DFT results

Compound & Case & Theory & Remark & Energy difference from the wurtzite phase, E − E$_{wurtzite}$ [meV per formula unit] \\
\hline
NaCl-type ZnO with Mg substituting 50% of the cations & unstressed, disorder represented by a single Zn$_{24}$Mg$_{24}$O$_{48}$ quasirandom cell & PBEsol & the same calculation in r2SCAN+rVV10 missed its lab check & -12.1 \\